Relaxed structures from a DFT study of Cu substituting for Si at the coincidence interface of Pnma NiSi(010) with Ta-terminated WC-type TaN(0001)

They can include metastable forms and reference structures, such as a clean host or a free molecule. Learned potentials proposed many of the starting structures, and made any amorphous part.

A slab (CuN57Ni72Si71Ta76), relaxed in r2SCAN with the first 58 atoms held:
277
Lattice="5.1101 5.5699 0 -15.3303 11.1397 0 0 0 34.4" pbc="T T F"
N -0.074 0.085 13.691
N -1.903 2.437 13.698
N 1.021 2.714 13.693
N -3.801 4.75 13.738
N -0.84 5.051 13.725
N 2.139 5.364 13.677
N 0.242 7.666 13.691
N -10.554 9.184 13.733
N -7.588 9.476 13.725
N -4.634 9.766 13.745
N -12.416 11.509 13.699
N -9.488 11.824 13.68
N -6.497 12.125 13.7
N -11.359 14.149 13.678
N -8.415 14.457 13.674
N -8.675 6.841 13.757
N -5.695 7.109 13.754
N -2.747 7.384 13.77
N -1.7 10.045 13.775
Ta 0.819 4.392 15.137
Ta 1.862 7.042 15.098
Ta -7.904 11.197 15.1
Ta -12.706 13.131 15.128
Ta -9.766 13.466 15.105
Ta -6.839 13.784 15.136
Ta -0.34 1.745 15.156
Ta -2.147 4.115 15.248
Ta 3.726 4.629 15.182
Ta -7.13 6.185 15.24
Ta -4.139 6.348 15.224
Ta -1.116 6.737 15.195
Ta -8.928 8.512 15.241
Ta -5.986 8.781 15.188
Ta -3.072 9.076 15.245
Ta -0.087 9.301 15.15
Ta -13.846 10.562 15.159
Ta -10.824 10.837 15.226
Ta -4.951 11.445 15.183
Si 2.403 5.701 17.246
Ni -6.505 12.171 17.19
Ni 1.123 1.718 17.268
Si -0.159 3.743 17.339
Ni 0.737 7.537 17.307
Si -10.601 8.76 17.346
Si -7.922 10.109 17.319
Si -12.514 11.301 17.301
Si -9.82 14.911 17.269
Ni -1.857 2.303 17.388
Si -2.525 5.937 17.367
Si -5.017 9.732 17.426
Si -2.6 10.581 17.409
Ni -8.991 12.522 17.361
Ni -11.563 13.456 17.361
Si -5.064 4.278 17.529
Ni -9.11 6.964 17.486
Ni -4.237 7.472 17.526
Ni -6.747 7.99 17.485
Ni -1.676 8.162 17.463
Ta -0.317 1.745 6.504
Ta -5.16 3.797 6.535
Ta -2.203 4.093 6.522
Ta 0.757 4.385 6.508
Ta 3.72 4.674 6.5
Ta -7.036 6.136 6.544
Ta -4.082 6.434 6.542
Ta -1.127 6.73 6.529
Ta 1.832 7.024 6.513
Ta -8.913 8.476 6.529
Ta -5.958 8.771 6.54
Ta -3.004 9.069 6.544
Ta -13.758 10.533 6.501
Ta -10.797 10.822 6.509
Ta -7.837 11.113 6.519
Ta -4.88 11.408 6.535
Ta -12.685 13.173 6.5
Ta -9.722 13.462 6.502
Ta -6.761 13.753 6.514
N -0.049 0.083 7.969
N -1.935 2.432 7.981
N 1.026 2.723 7.971
N -3.819 4.775 8.005
N -0.861 5.069 7.99
N 2.1 5.362 7.974
N -8.652 6.82 8.007
N -5.698 7.114 8.014
N -2.743 7.412 8.011
N 0.214 7.707 7.996
N -10.532 9.165 7.986
N -7.575 9.456 7.999
N -4.619 9.752 8.011
N -1.666 10.049 8.014
N -12.418 11.513 7.971
N -9.458 11.803 7.977
N -6.498 12.096 7.99
N -11.344 14.153 7.967
N -8.382 14.444 7.972
Ta -0.329 1.746 9.38
Ta -5.173 3.797 9.415
Ta -2.214 4.091 9.402
Ta 0.746 4.385 9.385
Ta 3.705 4.677 9.376
Ta -7.054 6.139 9.427
Ta -4.097 6.434 9.424
Ta -1.139 6.729 9.409
Ta 1.821 7.023 9.388
Ta -8.934 8.484 9.41
Ta -5.976 8.777 9.42
Ta -3.021 9.071 9.427
Ta -13.776 10.539 9.378
Ta -10.817 10.83 9.388
Ta -7.858 11.123 9.395
Ta -4.899 11.416 9.414
Ta -12.701 13.177 9.376
Ta -9.742 13.469 9.377
Ta -6.782 13.762 9.39
N -0.055 0.083 10.825
N -1.933 2.433 10.835
N 1.021 2.723 10.825
N 2.099 5.359 10.825
N -10.544 9.173 10.845
N -12.426 11.514 10.828
N -9.472 11.806 10.831
N -6.507 12.104 10.843
N -11.352 14.155 10.82
N -8.393 14.45 10.824
N -3.821 4.771 10.867
N -0.863 5.066 10.851
N -8.66 6.827 10.871
N -5.705 7.114 10.878
N -2.748 7.409 10.877
N 0.211 7.704 10.851
N -7.586 9.46 10.856
N -4.627 9.754 10.873
N -1.673 10.048 10.881
Ta -0.326 1.746 12.269
Ta -5.168 3.787 12.303
Ta -2.205 4.087 12.304
Ta 0.754 4.381 12.273
Ta 3.706 4.676 12.267
Ta -7.055 6.138 12.331
Ta -4.094 6.426 12.326
Ta -1.135 6.72 12.303
Ta 1.833 7.02 12.264
Ta -8.935 8.492 12.311
Ta -5.978 8.777 12.313
Ta -3.019 9.065 12.332
Ta -13.778 10.54 12.27
Ta -10.822 10.831 12.289
Ta -7.861 11.127 12.272
Ta -4.901 11.421 12.305
Ta -12.703 13.176 12.261
Ta -9.748 13.473 12.254
Ta -6.784 13.772 12.279
Si -0.541 1.051 18.807
Ni 3.73 4.471 18.806
Si 2.02 2.969 18.881
Ni -14.125 10.651 18.914
Si -7.936 13.864 18.868
Si -3.299 3.029 19.01
Ni -1.587 4.53 19.005
Ni 0.968 5.106 18.957
Si -0.668 6.729 18.99
Ni -11.555 10.014 19.034
Si -10.637 12.146 18.975
Ni -4.056 5.28 19.211
Si -5.768 6.773 19.16
Si -8.235 8.355 19.188
Si -3.162 8.534 19.22
Ni -6.534 10.008 19.181
Si -5.618 12.195 19.241
Ni -1.456 10.084 19.286
Ni -9.002 10.614 19.259
Ni -3.974 10.694 19.324
Ni -1.577 2.321 20.519
Si 2.679 5.701 20.505
Ni -11.699 13.503 20.533
Ni 1.033 1.649 20.556
Si 0.106 3.819 20.598
Si -12.581 11.309 20.621
Si -10.003 15.004 20.561
Ni 0.98 7.246 20.672
Ni -9.131 12.822 20.685
Si -4.967 3.882 20.841
Si -2.41 5.776 20.775
Ni -1.548 7.941 20.818
Si -10.06 9.387 20.782
Si -7.456 11.279 20.844
Ni -6.627 13.476 20.817
Si -7.486 5.752 20.936
Ni -9.188 7.224 20.934
Ni -4.111 7.265 20.892
Ni -6.646 7.925 20.941
Si -4.986 9.444 20.918
Si -0.588 1.066 22.199
Si 1.998 2.917 22.212
Ni 3.661 4.448 22.185
Ni 1.105 5.111 22.242
Si -3.119 2.925 22.316
Ni -1.434 4.438 22.329
Ni -14.217 10.72 22.284
Si -10.8 12.271 22.295
Si -0.566 6.629 22.4
Ni -11.671 10.053 22.356
Ni -9.121 10.733 22.4
Si -8.258 14.115 22.365
Ni -3.99 5.127 22.488
Si -3.117 8.519 22.537
Si -5.699 12.209 22.529
Si -5.676 6.642 22.587
Si -8.222 8.539 22.558
Ni -6.546 10.037 22.59
Ni -1.429 10.024 22.566
Ni -3.996 10.696 22.59
Ni 1.025 1.689 23.902
Ni -1.508 2.321 23.883
Si 0.195 3.826 23.942
Si 2.688 5.623 23.915
Si -10.139 15.03 23.919
Ni 1.067 7.19 23.987
Si -12.572 11.354 23.986
Ni -9.251 12.887 24.034
Ni -11.805 13.518 23.956
Si -2.355 5.706 24.078
Ni -1.467 7.895 24.137
Si -10.12 9.472 24.052
Si -7.573 11.371 24.147
Ni -6.683 13.543 24.099
Si -4.894 3.839 24.186
Ni -9.202 7.248 24.165
Ni -4.037 7.217 24.196
Si -7.501 5.701 24.287
Ni -6.63 7.894 24.275
Si -4.96 9.423 24.274
Ni -14.232 10.779 25.421
Si -0.675 1.014 25.477
Si -2.942 2.821 25.608
Ni -1.336 4.432 25.608
Ni 3.618 4.429 25.598
Ni 1.156 4.972 25.628
Ni -9.185 10.781 25.649
Si -0.416 6.565 25.749
Ni -11.652 10.108 25.675
Si -10.831 12.397 25.72
Si -8.307 14.248 25.693
Si -3.037 8.554 25.784
Si -8.361 8.673 25.759
Ni -6.629 10.099 25.813
Si -5.757 12.26 25.773
Si 2.006 2.677 25.888
Ni -3.89 5.028 25.889
Si -5.6 6.545 25.895
Ni -1.311 9.989 25.931
Ni -4.041 10.743 25.894
Ni -6.753 7.955 27.148
Ni 1.373 7.025 27.217
Ni 0.554 1.404 27.278
Ni -3.976 7.241 27.289
Ni -9.324 7.43 27.297
Ni -1.39 7.79 27.316
Cu -12.6 11.656 27.264
Ni -6.829 13.58 27.297
Si 0.024 3.634 27.383
Si -2.238 5.767 27.426
Si -10.204 9.504 27.448
Ni -11.465 13.93 27.409
Si -10.088 15.816 27.414
Si -4.739 3.531 27.477
Si -7.588 5.981 27.52
Si -7.935 11.501 27.513
Si 2.303 4.725 27.649
Si -5.075 9.255 27.57
Ni -2.445 3.585 27.71
Ni -10.165 11.717 27.761
Si -1.586 1.452 27.868
Ni -2.943 9.493 27.885
Ni -5.799 11.288 27.859
Si -9.1 13.687 28.018
